Simulation summary

We ran PET-OMat-S (machine-learned potential) on ScSr2TaO6 in Pmm2, No. 25 (+1% axial strain in the [100] direction) and found that its energy relative to the unstrained cell is 1.114 meV/atom and its uniaxial stress, positive in tension is 2.618 GPa.